[PBEsol] Ni₃Zn [I4/mmm, no. 139]: elastic tensor component C13 = 175.2 GPa, elastic tensor component C33 = 252.9 GPa, elastic tensor component C44 = 123.2 GPa, largest local spin magnetic moment μ_spin = 0.432 Bohr magnetons, ν (Hill average) = 0.327, longitudinal wave velocity of the polycrystalline aggregate = 5.745 km/s
[HSE06] ordered K₀.₅Rb₂.₅AgBr₂ [C2/m, no. 12], -1.5% uniaxial strain along [100]: mean atomic volume = 43.9 Å³ per atom
[SevenNet-l3i5 (machine-learned potential)] Ni (nickel): incompressibility = 216 GPa; vs observed: bulk modulus 190 GPa (polycrystal, 300 K)
[r2SCAN] Ca₃CdNb₂O₉ [P3̄m1, no. 164], on the lattice of Ca3FeNb2O9: mean distance to the closest neighbouring atom = 2.046 Å, avg. NN distance at the Cd site (6 neighbors) = 2.083 Å
[r2SCAN] ordered HgBeSe₀.₅Te₁.₅ [P3m1, no. 156]: ρ = 6.670 g cm⁻³, mean distance to the closest neighbouring atom = 2.526 Å, cell length a = 4.218 Å, c lattice constant = 14.23 Å, avg. NN distance at the Be site (4 neighbors) = 2.525 Å
[PBEsol] ordered InAs₀.₂₅Sb₀.₇₅ [Pmm2, no. 25]: energy per atom referenced to the I4̄2m atomic arrangement = 1.884 meV/atom
[HSE06+D3] CO₂ (carbon dioxide) [R3̄c, no. 167]: calculated energy band gap = 8.38 eV
[LDA] Fe₃CuO [Pm3̄m, no. 221]: net magnetization = 1.27 Bohr magnetons per atom